Compound  Symmetry  System  Theory  Remark  Result
gaseous SiFBr2  -  name: dibromofluorosilyl radical  G0W0@ωB97X-D3(BJ)//ωB97X-D3(BJ)  not checked against measurements  vertical ionization energy from occupied level 13 (counted from the HOMO, degenerate levels as one) 25.2 eV; vertical ionization energy from occupied level 14 (counted from the HOMO, degenerate levels as one) 37.8 eV
HfSiO4  I41/amd  La on Hf's site next to La on Hf's site, charge -1, spin 1/2, about C2h symmetry, nucleus: O with 1 Si at 1.61 Å and 2 La at 2.33 to 2.38 Å, with the most spin, mean of 2 alike  DD-PBE0 on HSE06 geometries  the sign means little, as η is near 1  nuclear quadrupole coupling constant of ¹⁷O -4.64 MHz
anatase TiO2  I41/amd  Ni on Ti's site, charge +2, spin 1, about C2 symmetry, nucleus: O with 1 Ni at 1.84 Å and 2 Ti at 2.16 to 2.37 Å, with the most spin, mean of 2 alike  r²SCAN on HSE06 geometries  a lower, rearranged state exists  nuclear quadrupole coupling constant of ¹⁷O -11.3 MHz; Voronoi spin population of the atom 0.855 electrons
cubic diamond (carbon)  -  substitutional Mo, in its lowest form at each charge  HSE06  -  min eig(Pij), elastic dipole tensor, q = -1, EF − E_VBM = 0 (positive for expansion) 39.5 eV; elastic dipole P_mid (intermediate eigenvalue, positive for outward expansion of the crystal), charge -1, EF = VBM 39.5 eV; largest principal value of the elastic dipole tensor in charge state -1 with the Fermi level at the VBM (positive for lattice expansion) 46.5 eV
alpha-quartz silicon dioxide  -  defect pair of Si-site C and O-site S, charge +1, spin 1/2, about C1 symmetry, nucleus: O with 2 Si at 1.61 to 1.62 Å, 2.96 Å from the atom with the most spin  HSE06  -  isotropic part of the ¹⁷O hyperfine tensor -1.55 MHz; uniaxial hyperfine constant b of the oxygen-17 nucleus (A∥ = a + 2b) -3.79 MHz; nuclear quadrupole coupling constant of ¹⁷O -5.11 MHz; ηQ 0.23; Voronoi spin population of the atom 0.021 electrons; l = 1 component of the spin population in the atom's PAW sphere 0.017 electrons
aqueous cleavage of the Si-Si bond of SiH(OSiH3)2-SiH3 (a cluster model of silicon's native oxide) by water (helped by H3PO4)  -  3 further explicit waters, etchant at 1 mol/L, associative path  LC-ωPBE-D3(BJ)/SMD//B3LYP-D4  this method missed its lab check  Gibbs energy of activation at 25 °C taken as the largest increase from the reactants or any preceding minimum 119.3 kJ/mol; log10(k_Eyring/s⁻¹) per bond at 25 °C with 1 mol/L etchant -8.1
cubic IrAl  Pm-3m, no. 221  defect pair of a N interstitial defect and the Al vacancy  RPBE + defect scattering theory  not checked against measurements; only metastable, as the same atoms are lower as a pair  dilute-limit defect resistivity per at.% 45.8 μΩ cm per at.%
a-InGaZnO (In:Ga:Zn = 2:3:1)  -  O atom (neighbours Ga at 1.83 Å (which has 4 O), Zn at 1.89 Å (5 O), In at 2.16 Å (5 O); 2.97 Å from the defect) at an O vacancy (charge 0; the missing O was bonded to 2 In and 1 Ga; nearest metals Ga at 1.5 Å, In at 2.4 Å, In at 2.5 Å, Zn at 2.9 Å and Ga at 2.9 Å), 1 eV broadening, energy scale calibrated to ZnO's measured peak  LAK with a full core hole on r²SCAN geometries  not checked against measurements; a learned potential made the glass  X-ray absorption cross-section σ at O K-edge peak 1 of 4 0.98 Mb; X-ray absorption cross-section σ at the 2nd of 4 O K-edge peaks 1.00 Mb; photoabsorption cross-section σ at the 3rd of 4 O K-edge peaks 0.72 Mb; cross section at the 4th of 4 maxima in the O K-edge XANES 0.54 Mb